DFT results

| Crystal | Symmetry | System | Method | Remark | Result |
|---|---|---|---|---|---|
| trimethyl(pyrrolidino)silane adsorbed on hydroxylated anatase TiO2(001), with 4.7 terminal OH per nm² | - | coverage 0.78 per nm², intact | ωB97M-V//r2SCAN+rVV10 | not checked against measurements; the real surface's reconstruction is left out; at best metastable, as a reacted form is lower in r2SCAN+rVV10 | adsorption energy (negative if bound) -1.10 eV |
| the reaction NH3* + O* → NH2* + OH* on Al/Co-terminated CoAl(110) | - | - | harmonic transition-state theory on r2SCAN+rVV10//rev-vdW-DF2 | the same calculation in rev-vdW-DF2 missed its lab check on barriers; the slab's lower magnetic state isn't used | log10 of the backward rate constant in s⁻¹ (300 °C, per site at unit coverages) 7.1 |
| OH-terminated a-MoO$_3$ (4.1 OH/nm²) as a model for molybdenum native oxide | - | bis(2,4-dimethylpentadienyl)ruthenium adsorbed, 1.46 nm² cell | transition-state theory on optB88-vdW//r2SCAN+rVV10 | not checked against measurements; a structure isn't fully relaxed; includes a surface proton's move; its electronic state is in doubt; one patch of a glass that a learned potential made; with estimated vibrations | Arrhenius activation energy of molecular desorption (250 °C) 1.76 eV; log10 of the rate constant of molecular desorption in s⁻¹ (150 °C) 0.6; log10 of the rate constant of molecular desorption in s⁻¹ (250 °C) 4.7; log10 of the rate constant of molecular desorption in s⁻¹ (350 °C) 7.4; log10 of the rate constant of molecular desorption in s⁻¹ (450 °C) 9.3 |
| 2H-MoTe2 | P63/mmc | interstitial B, with the pure elements as reservoirs | r2SCAN+rVV10 with HSE06 band edges | a lower state may be missing; not checked against measurements | formation energy with Fermi level in mid gap 1.30 eV; most stable charge with Fermi level in mid gap 1 e |
| amorphous oxide with a metal composition of In:Ga:Zn = 2:1:1 | - | O atom (bonded to 3 In and 1 Ga; 3.65 Å from the defect) at an O vacancy (charge +2; the missing O was bonded to 3 In; nearest metals In at 2.2 Å, In at 2.5 Å, Ga at 2.7 Å, Zn at 2.7 Å and Zn at 2.8 Å) | r²SCAN | not checked against measurements; a learned potential made the glass; includes a lasting rearrangement of the glass; without the cell's charged background, about 0.2 eV higher per unit of positive charge; with the core hole its sign may differ | initial-state O 1s binding-energy shift (relative to its element's mean in the defect-free film) 0.80 eV; initial-state O 1s binding-energy shift (relative to the same atom without the defect) 0.18 eV |
| cristobalite-like GeSe$_2$ | I$\bar{4}$2d | Cl$_{\mathrm{Se}}$ | r2SCAN+rVV10 with HSE06 band edges | a charge may not be stable; this method missed its lab check on levels | zero phonon line (hole capture at charge 0) 1.26 eV; relaxation energy (hole capture at charge 0) 0.75 eV; mean phonon energy (hole capture at charge 0) 16 meV; lower bound on the Huang Rhys factor (hole capture at charge 0) 47.3; classical barrier to nonradiative capture (hole capture at charge 0) 0.08 eV; emission width at 300 K (hole capture at charge 0) 0.47 eV |
| cubic Al$_3$Lu | Pm$\bar{3}$m | Lu_Al–Al_i defect pair, lowest such form found | r2SCAN + dilute-defect thermodynamics with r2SCAN vibrations | not checked against measurements | log10 of the equilibrium concentration per lattice site at 400 °C (stoichiometric crystal) -23.3; log10 of the equilibrium concentration per lattice site at 400 °C (0.2 at.% excess Al) -30.5; log10 of the equilibrium concentration per lattice site at 400 °C (0.2 at.% excess Lu) -14.3 |
| polar orthorhombic (Pca21) HfO$_2$ with Ce on 6.25% of the cation sites | - | clamped to the polar phase's (001) plane at -2% biaxial strain, in its own lowest orientation, one quasi-random Hf30Ce2O64 cell | r2SCAN+rVV10 | - | effective coordination number of Ce 6.6; mean bond length of Ce 2.258 Å; effective coordination number of Hf 6.8; mean bond length of Hf 2.132 Å; effective coordination number of O 3.4; mean bond length of O 2.136 Å |